- Ca2Th4P5 (P-3m1), (0001) surface: PET-MAD, on structures that it relaxed and DFT didn't (remark: on (0001), next to Ca) H2O dissociation final-state energy EFS (adjacent fragments, ML potential energies and geometries) -3.12 eV